Calculated properties

| compound | system | method | remark | result |
|---|---|---|---|---|
| near-interface Si dangling-bond defect in HfO<sub>2</sub>/Si(001) (three Si neighbors) after substitution of B for the undercoordinated atom | depth 0.7 Å in the Si, lower (001) face against HfO<sub>2</sub>, interface 2 | HISS | one site in one model; not checked against measurements | passivation reaction energy (negative if exothermic) exchanging atoms with α-rhombohedral B and Si (Fermi level at mid-gap of Si) 1.06 eV |
| a Si dangling bond (backed by three O) with B in place of the Si near the interface of SiO2 on Si0.5Ge0.5(001) strained to Si | 3.2 Å into the amorphous SiO2 from interface 2 | HSE06 hybrid DFT | one site in one model; not checked against measurements | passivation reaction energy (negative if exothermic) exchanging atoms with α-rhombohedral B and Si (Fermi level at mid-gap of Si0.5Ge0.5) -1.14 eV |